DFT results

4H-SiC, pair made of oxygen at an interstitial site and a silicon-on-carbon antisite defect (O_i–Si_C), h configuration on the C sublattice, M(q = +2) = 0 μ_B, M(q = +1) = 1 μ_B, with the q = +1 state metastable by DD-r2SCAN + one-dimensional multiphonon theory with HSE06 coupling (remark: one charge is never the lowest (negative U); depends on where the coupling is taken; such values missed their lab check badly, and real capture can be far faster) => direct multiphonon capture cross-section at 300 K (hole capture at charge +1) 5.6e-18 cm²
gas-phase dissociative ionization e⁻ + MgCp(tBu) → Mg(tBu)⁺ + Cp + 2 e⁻ by r2SCAN-D4//ωB97X-D3(BJ) (remark: not checked against measurements) => thermochemical threshold energy at 0 K 9.68 eV
I-adsorbed Si(111) (θ = 1.3 I/nm², clean starting surface: 2×2 with adatoms and rest atoms), reaction 1/2 I2(g) → I(surface), periodic surface cell, 1.53 nm² in area by HSE06//r2SCAN+rVV10 (remark: r2SCAN+rVV10 missed its lab check on metals; a rebuilt layer, which a real surface needn't reach) => mean reaction energy (from zero up to this coverage) -1.96 eV
the reaction SiH3Cl* → SiH3* + Cl* on Si-terminated Mo3Si(110) precovered with 5.9 I per nm², 1.35 nm² cell by optB88-vdW//rev-vdW-DF2 (remark: not checked against measurements; an adsorbed state may be short-lived) => reaction energy (each species adsorbed separately) 1.28 eV